Simulation summary

- As vacancy near the Al2O3/GaAs(001) interface with As termination, 9.4 Å into the GaAs from interface 1, the upper As-terminated (001) face of GaAs against Al2O3, at a site bonded to 4 Ga: HISS (remark: one site in one model; one charge is only metastable; the same calculation in HSE06 missed its lab check) transition level above valence band of GaAs (+2/+1) -0.02 eV